* amorphous In-Ga-Zn-O (In:Ga:Zn = 1:1:2), O atom (bonded to 1 In and 2 Zn; 2.44 Å from the defect) at an O vacancy holding two H (charge 0; as two H on metals; the missing O was bonded to 1 In and 3 Zn; nearest metals Zn at 1.8 Å, In at 2.1 Å, Zn at 2.1 Å, Zn at 2.6 Å and Zn at 3.5 Å): r²SCAN (remark: not checked against measurements; a learned potential made the glass; with the core hole its sign may differ) O 1s binding energy shift without final-state effects, relative to the O average in the defect-free film -0.72 eV, O 1s binding energy shift in the initial-state approximation, relative to the same atom without the defect -0.08 eV
* amorphous In-Ga-Zn-O (In:Ga:Zn = 3:1:2), O atom (bonded to 4 Zn; 3.43 Å from the defect) at an O vacancy (charge 0; the missing O was bonded to 2 In and 2 Zn; nearest metals Zn at 1.7 Å, In at 2.0 Å, Zn at 2.3 Å, In at 2.5 Å and In at 3.2 Å): r²SCAN (remark: not checked against measurements; a learned potential made the glass; it may ionize in a larger cell; with the core hole its sign may differ) O 1s binding energy shift without final-state effects, relative to the O average in the defect-free film 0.57 eV, O 1s binding energy shift in the initial-state approximation, relative to the same atom without the defect 0.15 eV
* amorphous In-Ga-Zn oxide (In:Ga:Zn = 2:1:1), O atom (bonded to 2 In and 2 Zn; 2.37 Å from the defect) at an O vacancy (charge +2; the missing O was bonded to 2 In and 1 Zn; nearest metals In at 2.2 Å, Zn at 2.4 Å, In at 2.4 Å, In at 3.1 Å and Zn at 3.2 Å): r²SCAN (remark: not checked against measurements; a learned potential made the glass; without the cell's charged background, about 0.2 eV higher per unit of positive charge; with the core hole its sign may differ) O 1s binding energy shift without final-state effects, relative to the O average in the defect-free film 0.42 eV, O 1s binding energy shift in the initial-state approximation, relative to the same atom without the defect 0.24 eV
* amorphous phase of InGaZnO4 (3 K/ps quench), O atom (bonded to 3 In and 1 Zn; 3.18 Å from the defect) at an O vacancy holding one H (charge +1; as H on metal; the missing O was bonded to 1 In, 1 Ga and 1 Zn; nearest metals In at 1.7 Å, Ga at 2.1 Å, Zn at 2.2 Å, Zn at 2.8 Å and Ga at 3.0 Å): r²SCAN (remark: not checked against measurements; a learned potential made the glass; without the cell's charged background, about 0.2 eV higher per unit of positive charge; with the core hole its sign may differ) O 1s binding energy shift without final-state effects, relative to the O average in the defect-free film -0.28 eV, O 1s binding energy shift in the initial-state approximation, relative to the same atom without the defect 0.02 eV
* amorphous indium zinc oxide with an atomic In:Zn ratio of 2:1, O atom (bonded to 4 In; 3.04 Å from the defect) (the higher in shift of 2 such) at an O vacancy holding two H (charge +2; as one H on metal and a hydroxyl; the missing O was bonded to 4 In; nearest metals In at 2.1 Å, In at 2.2 Å, In at 2.7 Å, In at 3.1 Å and In at 3.5 Å): r²SCAN (remark: not checked against measurements; a learned potential made the glass; without the cell's charged background, about 0.2 eV higher per unit of positive charge; with the core hole its sign may differ) O 1s binding energy shift without final-state effects, relative to the O average in the defect-free film 0.23 eV, O 1s binding energy shift in the initial-state approximation, relative to the same atom without the defect 0.23 eV
* amorphous In-Ga-Zn-O (In:Ga:Zn = 3:2:1), O atom (bonded to 3 In and 1 Zn; 3.95 Å from the defect) at an O vacancy holding two H (charge +2; as one H on metal and a hydroxyl; the missing O was bonded to 2 In, 1 Ga and 1 Zn; nearest metals Ga at 1.9 Å, Zn at 2.4 Å, In at 2.7 Å, In at 3.0 Å and In at 3.7 Å): r²SCAN (remark: not checked against measurements; a learned potential made the glass; without the cell's charged background, about 0.2 eV higher per unit of positive charge; with the core hole its sign may differ) O 1s binding energy shift without final-state effects, relative to the O average in the defect-free film -0.18 eV, O 1s binding energy shift in the initial-state approximation, relative to the same atom without the defect 0.04 eV
* amorphous In-Ga-Zn-O (In:Ga:Zn = 1:1:4), O atom (bonded to 1 In, 1 Ga and 2 Zn; 3.22 Å from the defect) at interstitial H (charge -1; as H on metal; nearest metals Zn at 1.7 Å, In at 1.8 Å, Zn at 2.6 Å, Ga at 3.2 Å and Zn at 3.2 Å): r²SCAN (remark: not checked against measurements; a learned potential made the glass; usually not the lowest form at this charge; without the cell's charged background, about 0.2 eV higher per unit of positive charge; with the core hole its sign may differ) O 1s binding energy shift without final-state effects, relative to the O average in the defect-free film 0.50 eV, O 1s binding energy shift in the initial-state approximation, relative to the same atom without the defect 0.13 eV
* Ga2O3 in the amorphous state, O atom (bonded to 3 Ga; 3.89 Å from the defect) at an O vacancy (charge 0; the missing O was bonded to 2 Ga; nearest metals Ga at 1.3 Å, Ga at 1.6 Å, Ga at 3.0 Å, Ga at 3.5 Å and Ga at 3.7 Å): r²SCAN (remark: not checked against measurements; a learned potential made the glass; includes a lasting rearrangement of the glass; with the core hole its sign may differ) O 1s binding energy shift without final-state effects, relative to the O average in the defect-free film 0.11 eV, O 1s binding energy shift in the initial-state approximation, relative to the same atom without the defect 0.05 eV
* amorphous indium zinc oxide with an atomic In:Zn ratio of 1:3, O atom (bonded to 1 In and 3 Zn; 3.82 Å from the defect) at an O vacancy (charge 0; the missing O was bonded to 1 In and 3 Zn; nearest metals Zn at 1.4 Å, Zn at 1.8 Å, In at 2.0 Å, Zn at 2.5 Å and Zn at 3.1 Å): r²SCAN (remark: not checked against measurements; a learned potential made the glass; the structure isn't a minimum in HSE06; with the core hole its sign may differ) O 1s binding energy shift without final-state effects, relative to the O average in the defect-free film -0.17 eV, O 1s binding energy shift in the initial-state approximation, relative to the same atom without the defect -0.16 eV
* amorphous gallium zinc oxide with an atomic Ga:Zn ratio of 2:1, O atom (bonded to 2 Ga and 1 Zn; 3.98 Å from the defect) at interstitial H (charge +1; as a hydroxyl; nearest metals Zn at 2.3 Å, Ga at 2.4 Å, Zn at 2.6 Å, Zn at 2.8 Å and Ga at 3.1 Å): r²SCAN (remark: not checked against measurements; a learned potential made the glass; without the cell's charged background, about 0.2 eV higher per unit of positive charge; with the core hole its sign may differ) O 1s binding energy shift without final-state effects, relative to the O average in the defect-free film 0.09 eV, O 1s binding energy shift in the initial-state approximation, relative to the same atom without the defect 0.08 eV
* amorphous gallium zinc oxide with an atomic Ga:Zn ratio of 5:1, O atom (neighbours Ga at 1.82 Å (which has 4 O), Ga at 1.85 Å (4 O), Zn at 2.05 Å (5 O)), sample 2, generated by quenching, no defect introduced: r²SCAN (remark: not checked against measurements; a learned potential made the glass) O 1s binding energy shift without final-state effects, relative to the O average in the defect-free film -0.07 eV
* amorphous indium zinc oxide with an atomic In:Zn ratio of 1:1, O atom (bonded to 1 In and 3 Zn; 3.61 Å from the defect) at interstitial H (charge -1; as a hydroxyl; nearest metals Zn at 2.5 Å, In at 2.6 Å, In at 2.7 Å, Zn at 2.8 Å and In at 2.8 Å): r²SCAN (remark: not checked against measurements; a learned potential made the glass; it may ionize in a larger cell; metals trap two of the electrons, and in HSE06 such forms are almost never as stable as charge +1; includes a lasting rearrangement of the glass; without the cell's charged background, about 0.2 eV higher per unit of positive charge; with the core hole its sign may differ) O 1s binding energy shift without final-state effects, relative to the O average in the defect-free film 0.13 eV, O 1s binding energy shift in the initial-state approximation, relative to the same atom without the defect 0.02 eV
* amorphous In-Ga-Zn-O (In:Ga:Zn = 1:3:2), O atom (bonded to 1 In, 1 Ga and 1 Zn; 3.84 Å from the defect) at interstitial H (charge -1; as H on metal; nearest metals In at 1.8 Å, Zn at 2.2 Å, Zn at 2.9 Å, Zn at 2.9 Å and Ga at 3.1 Å): r²SCAN (remark: not checked against measurements; a learned potential made the glass; usually not the lowest form at this charge; includes a lasting rearrangement of the glass; without the cell's charged background, about 0.2 eV higher per unit of positive charge; with the core hole its sign may differ) O 1s binding energy shift without final-state effects, relative to the O average in the defect-free film -0.10 eV, O 1s binding energy shift in the initial-state approximation, relative to the same atom without the defect -0.04 eV
* amorphous In-Ga-Zn oxide (In:Ga:Zn = 2:1:3), O atom (bonded to 2 In and 2 Zn; 3.11 Å from the defect) at interstitial H (charge -1; as a hydroxyl; nearest metals In at 2.5 Å, Zn at 2.7 Å, In at 2.8 Å, In at 2.8 Å and In at 3.1 Å): r²SCAN (remark: not checked against measurements; a learned potential made the glass; it may ionize in a larger cell; metals trap two of the electrons, and in HSE06 such forms are almost never as stable as charge +1; includes a lasting rearrangement of the glass; without the cell's charged background, about 0.2 eV higher per unit of positive charge; with the core hole its sign may differ) O 1s binding energy shift without final-state effects, relative to the O average in the defect-free film -0.25 eV, O 1s binding energy shift in the initial-state approximation, relative to the same atom without the defect -0.03 eV
* amorphous In-Ga-Zn oxide (In:Ga:Zn = 1:3:6), O atom (bonded to 2 Ga and 1 Zn; 3.34 Å from the defect) at interstitial H (charge -1; as a hydroxyl; nearest metals Zn at 2.4 Å, Zn at 2.5 Å, Ga at 2.8 Å, Ga at 2.9 Å and Zn at 2.9 Å): r²SCAN (remark: not checked against measurements; a learned potential made the glass; it may ionize in a larger cell; metals trap two of the electrons, and in HSE06 such forms are almost never as stable as charge +1; without the cell's charged background, about 0.2 eV higher per unit of positive charge; with the core hole its sign may differ) O 1s binding energy shift without final-state effects, relative to the O average in the defect-free film -0.20 eV, O 1s binding energy shift in the initial-state approximation, relative to the same atom without the defect 0.05 eV
* amorphous In-Ga-Zn oxide (In:Ga:Zn = 2:2:1), O atom (bonded to 1 In and 2 Ga; 2.52 Å from the defect) at interstitial H (charge +1; as a hydroxyl; nearest metals Ga at 2.4 Å, Zn at 2.6 Å, In at 2.7 Å, Ga at 2.8 Å and In at 2.9 Å): r²SCAN (remark: not checked against measurements; a learned potential made the glass; without the cell's charged background, about 0.2 eV higher per unit of positive charge; with the core hole its sign may differ) O 1s binding energy shift without final-state effects, relative to the O average in the defect-free film -0.08 eV, O 1s binding energy shift in the initial-state approximation, relative to the same atom without the defect 0.10 eV
* amorphous In-Ga-Zn oxide (In:Ga:Zn = 4:2:3), O atom (bonded to 2 In and 1 Ga; to 3 In and 1 Ga without the defect; 3.41 Å from the defect) at interstitial H (charge -1; as a hydroxyl; nearest metals Zn at 2.4 Å, In at 2.6 Å, In at 2.6 Å, In at 3.0 Å and In at 3.0 Å): r²SCAN (remark: not checked against measurements; a learned potential made the glass; it may ionize in a larger cell; metals trap two of the electrons, and in HSE06 such forms are almost never as stable as charge +1; includes a lasting rearrangement of the glass; without the cell's charged background, about 0.2 eV higher per unit of positive charge; with the core hole its sign may differ) O 1s binding energy shift without final-state effects, relative to the O average in the defect-free film 0.18 eV, O 1s binding energy shift in the initial-state approximation, relative to the same atom without the defect 0.21 eV
* amorphous In-Ga oxide (In:Ga = 3:1), O atom (bonded to 2 In and 2 Ga; to 2 In and 1 Ga without the defect; 2.46 Å from the defect) at an O vacancy holding one H (charge -1; as H on metal; the missing O was bonded to 1 In and 2 Ga; nearest metals Ga at 1.7 Å, Ga at 1.9 Å, In at 2.0 Å, In at 3.2 Å and Ga at 3.2 Å): r²SCAN (remark: not checked against measurements; a learned potential made the glass; it may ionize in a larger cell; metals trap two of the electrons, and in HSE06 such forms are almost never as stable as charge +1; without the cell's charged background, about 0.2 eV higher per unit of positive charge; with the core hole its sign may differ) O 1s binding energy shift without final-state effects, relative to the O average in the defect-free film 0.22 eV, O 1s binding energy shift in the initial-state approximation, relative to the same atom without the defect 0.32 eV
* amorphous indium gallium oxide with an atomic In:Ga ratio of 1:2, O atom (bonded to 3 Ga; to 1 In and 2 Ga without the defect; 2.05 Å from the defect) at interstitial H (charge -1; as a hydroxyl; nearest metals In at 2.6 Å, In at 2.7 Å, Ga at 2.9 Å, Ga at 3.0 Å and Ga at 3.2 Å): r²SCAN (remark: not checked against measurements; a learned potential made the glass; metals trap two of the electrons, and in HSE06 such forms are almost never as stable as charge +1; includes a lasting rearrangement of the glass; without the cell's charged background, about 0.2 eV higher per unit of positive charge; with the core hole its sign may differ) O 1s binding energy shift without final-state effects, relative to the O average in the defect-free film -0.68 eV, O 1s binding energy shift in the initial-state approximation, relative to the same atom without the defect -0.29 eV
* amorphous In-Ga-Zn-O (In:Ga:Zn = 5:1:3), O atom (bonded to 3 In and 1 Zn; 3.67 Å from the defect) at interstitial H (charge +1; as a hydroxyl; nearest metals Zn at 2.3 Å, In at 2.6 Å, In at 2.7 Å, In at 2.8 Å and In at 2.9 Å): r²SCAN (remark: not checked against measurements; a learned potential made the glass; without the cell's charged background, about 0.2 eV higher per unit of positive charge; with the core hole its sign may differ) O 1s binding energy shift without final-state effects, relative to the O average in the defect-free film -0.20 eV, O 1s binding energy shift in the initial-state approximation, relative to the same atom without the defect -0.12 eV
* amorphous In-Ga-Zn-O (In:Ga:Zn = 1:2:1), O atom (neighbours Ga at 1.95 Å (which has 5 O), Ga at 2.09 Å (5 O), In at 2.13 Å (4 O), In at 2.32 Å (6 O); 2.85 Å from the defect) at interstitial H (charge -1; as H on metal; nearest metals In at 1.8 Å, In at 2.6 Å, In at 3.2 Å, In at 3.4 Å and Ga at 3.4 Å): r²SCAN (remark: not checked against measurements; a learned potential made the glass; usually not the lowest form at this charge; without the cell's charged background, about 0.2 eV higher per unit of positive charge; with the core hole its sign may differ) O 1s binding energy shift without final-state effects, relative to the O average in the defect-free film 0.02 eV, O 1s binding energy shift in the initial-state approximation, relative to the same atom without the defect 0.39 eV
* amorphous In-Ga-Zn oxide (In:Ga:Zn = 10:1:1), O atom (bonded to 3 In and 1 Ga; 3.32 Å from the defect) at interstitial H (charge -1; as H on metal; nearest metals In at 1.8 Å, In at 1.9 Å, Ga at 3.1 Å, Ga at 3.3 Å and In at 3.3 Å): r²SCAN (remark: not checked against measurements; a learned potential made the glass; usually not the lowest form at this charge; includes a lasting rearrangement of the glass; without the cell's charged background, about 0.2 eV higher per unit of positive charge; with the core hole its sign may differ) O 1s binding energy shift without final-state effects, relative to the O average in the defect-free film 0.44 eV, O 1s binding energy shift in the initial-state approximation, relative to the same atom without the defect -0.03 eV
* amorphous In-Ga-Zn-O (In:Ga:Zn = 2:1:2), O atom (bonded to 2 In and 1 Zn; 1.61 Å from the defect) at an O vacancy holding two H (charge +2; as one H on metal and a hydroxyl; the missing O was bonded to 2 In and 2 Zn; nearest metals In at 2.2 Å, In at 2.6 Å, Zn at 2.7 Å, Zn at 3.0 Å and In at 3.8 Å): r²SCAN (remark: not checked against measurements; a learned potential made the glass; the structure isn't a minimum in HSE06; without the cell's charged background, about 0.2 eV higher per unit of positive charge; with the core hole its sign may differ) O 1s binding energy shift without final-state effects, relative to the O average in the defect-free film -0.34 eV, O 1s binding energy shift in the initial-state approximation, relative to the same atom without the defect 0.21 eV
* amorphous indium gallium oxide with an atomic In:Ga ratio of 1:5, O atom (bonded to 3 Ga; 2.91 Å from the defect) at an O vacancy (charge +2; the missing O was bonded to 1 In and 2 Ga; nearest metals Ga at 2.0 Å, In at 2.4 Å, Ga at 2.5 Å, Ga at 3.4 Å and Ga at 3.7 Å): r²SCAN (remark: not checked against measurements; a learned potential made the glass; the structure isn't a minimum in HSE06; includes a lasting rearrangement of the glass; without the cell's charged background, about 0.2 eV higher per unit of positive charge; with the core hole its sign may differ) O 1s binding energy shift without final-state effects, relative to the O average in the defect-free film 0.81 eV, O 1s binding energy shift in the initial-state approximation, relative to the same atom without the defect 0.40 eV
* amorphous HfO2 on amorphous InGaZn4O7, model's only O atom bonded to two Hf, one In and one Zn in the amorphous HfO2 in a stack: PBEsol on HSE06 geometries (remark: atoms' shifts narrowly missed their lab check; one small model of the interface; includes this model's interface dipole) initial-state O 1s binding energy minus the mean value inside amorphous InGaZn4O7 -0.40 eV